polar o-ZrO2 with 6.25% of the cations replaced by Ce, (001) film at -1% biaxial strain, one quasi-random Zr30Ce2O64 cell, uniform polarization reversal through the tetragonal structure / r²SCAN+rVV10 / average volume per cation in the transition-state structure: 33.97 Å3 / theoretical band-gap energy (at the transition state): 2.6 eV